DFT results

## antifluorite Be2Si
DFT-PBE results
average volume per atom: 12.3 Å³/atom

## B2HfMnO6 (C2)
r2SCAN+U results
crystallographic density Dx: 5.63 g cm⁻³
E_hull (compound itself excluded from the hull): 38 meV/atom